Within PBEsol, Co2Fe2MnNiPdPt in #160 (remark: doubtful: it includes the strain energy of another functional's geometry) is found to have an excess enthalpy over a mechanical mixture of R3m Fe2Co2PdPtNi2 and R3m Fe2Co2PdPtMn2 of 12.68 meV/atom.